Calculations on the (101) tetragonal Sn2Au2TiCa surface (I-42d) with r2SCAN yield a work function of 3.70 eV. With r²SCAN+D4, we obtain for the (0001) rhombohedral PtTe surface (R-3m) a work function of 4.43 eV. Calculations on the (101) orthorhombic Bi3Rh2CoHf3 surface (Pnma) with r2SCAN yield a work function of 4.28 eV. Calculations on the (114) surface of Ba3Pt4As4 (Immm) with r2SCAN yield a work function of 3.47 eV. With r2SCAN, we obtain for the (221) orthorhombic YNaB8 surface (Cmmm) a work function of 3.51 eV. Calculations on the (061) orthorhombic W2TaB surface (Cmcm) with r2SCAN yield a work function of 5.02 eV. With r2SCAN, we obtain for the (10-12) hexagonal Hf3Sc2Si3C surface (P6_3/mcm) a work function of 3.97 eV. With r²SCAN+rVV10, we obtain for the (111) surface of Li3InSn2 (Cmcm) a work function of 3.70 eV.